Calculated properties

crystal, space group, system, theory, surface energy [J/m²]
Zr5ZnSn3, P63/mcm, (0001) surface, DFT-r2SCAN, 1.64
PrRu4Sb12(110) slab, Im-3, -, DFT-r2SCAN, 1.03
HgGa4As4S(11-23) slab, R3m, -, DFT-r2SCAN, 0.68
Nb4Ga2C(211) slab, Fd-3m, -, DFT-r2SCAN, 2.30
AgMg2InSe4(110) slab, Pmn21, -, r2SCAN+rVV10, 0.47
HfNiGa(10-11) slab, P-62m, non-spin-polarized, DFT-r2SCAN, 2.11
LiMgPt2Al2(11-20) slab, P-3m1, -, DFT-r2SCAN, 1.39
LuB12(100) slab, Fm-3m, -, DFT-r2SCAN, 2.71
SrZr5O11(10-2) slab, P21/c, -, DFT-r2SCAN, 0.95
PrPdSn(201) slab, Pnma, -, DFT-r2SCAN, 1.07
Cu6Sn5, C2/c, (111) surface, DFT-r2SCAN, 0.88
Fe3Co(110) slab, P4/mmm, -, DFT-r2SCAN, 2.79
PbGa2O4(100) slab, Ama2, -, DFT-r2SCAN, 0.84
Nb4Re, R-3m, (0001) surface, DFT-r2SCAN, 2.69
SrMg8Cd15S24, P1, (10-1) surface, DFT-r2SCAN, 0.49
Fe3Al3Ge2, P-1, (010) surface, DFT-r2SCAN, 1.28
Mg4Te3S, Pmn21, (230) surface, r2SCAN+rVV10, 0.48
BaSrAuGe3, Fmmm, (011) surface, DFT-r2SCAN, 0.77
Hf2NbMn8Al(11-22) slab, P3m1, -, DFT-r2SCAN, 2.02
Pd16B3(100) slab, C2/c, -, RPBE, 1.28
NiAs-type ScTe(20-21) slab, -, -, DFT-PBEsol, 0.82
Hf3Co8Ga(01-12) slab, R-3m, -, DFT-r2SCAN, 2.31
La2Zn5Al, Cmcm, (150) surface, r2SCAN+rVV10, 1.26
orthorhombic CaTiO3(001) slab, -, -, r2SCAN+U+rVV10, 1.39